Simulation summary

crystal & space group & system & method & remark & result \\
\hline
V$_3$Cu$_2$ & I4/mmm, no. 139 & substitutional zinc impurity at the copper site, 1 in 10 & HSE06 & - & density of states within about 0.4 eV of the Fermi level 0.505 states/eV per atom \\
Au$_5$Ag$_4$Zn$_4$ & P-1, no. 2 & neutral gold-on-silver antisite, 26-atom cell & LDA & doubtful & density of states within about 0.4 eV of the Fermi level 0.303 states/eV per atom \\
W$_2$V$_2$S$_7$Se & P3m1, no. 156 & substitutional chlorine impurity at the sulfur site (site 6 of 7), 1 in 21 & rVV10 & - & density of states within about 0.4 eV of the Fermi level 0.263 states/eV per atom; spin polarisation near the Fermi level -37.16 %; net spin moment of the cell 4.36 μB; largest spin moment on one atom 0.789 μB \\
OsAl & - & (110) film, about 11 Å thick, with Ru for the outermost Os & HSE06 & - & calculated band gap 0.00 eV \\
AuInBi & R-3m & - & PBEsol & without LO-TO splitting & highest zone-center phonon frequency 143 cm⁻¹ \\
BaAu2GaGe & Cmme & Cu substituting for Ga, 1 in 6 & WC & doubtful: it includes the strain energy of another functional's geometry & substitution energy 0.98 eV \\
GeSiC$_3$ & Cm, no. 8 & - & rSCAN & - & density of states within about 0.4 eV of the Fermi level 0.126 states/eV per atom \\
LaAlSi2 & P-3m1 & (11-20) surface, 8.3 Å film & HISS+SOC & doubtful: it includes the strain energy of another functional's geometry & surface energy 0.99 J/m² \\